Calculated properties

* orthorhombic NbTi3Si2Ge2 (Pmm2): r2SCAN density 5.780 g/cm³, mean distance to the nearest neighbour 2.688 Å, lattice constant a 2.938 Å, lattice constant b 8.431 Å, lattice constant c 5.080 Å, mean distance from the Nb site to its 12 nearest neighbours 2.829 Å
* Li4RuCo3O8 (R-3m): PBE density 5.223 g/cm³, mean distance to the nearest neighbour 1.998 Å, lattice constant a 5.830 Å, lattice constant c 14.05 Å, mean distance from the Ru site to its 6 nearest neighbours 2.035 Å